Al/Ta co-doped tetragonal Hf₀.₅Zr₀.₅O₂ (P42/nmc) with 6.25% Al and 6.25% Ta on the cation sites (clamped to the polar phase's (001) plane at 0% biaxial strain, in its own lowest orientation, one quasi-random Hf14Zr14Al2Ta2O64 cell) was studied in r²SCAN+rVV10 (remark: the tetragonal cell is distorted, and is tetragonal only on average), where its Z*(Al), mean equals 3.26 e, its Z*(Hf), mean equals 5.23 e, its Z*(Zr), mean equals 5.33 e, its Z*(Ta), mean equals 6.23 e and its Z*(O), mean equals -2.61 e.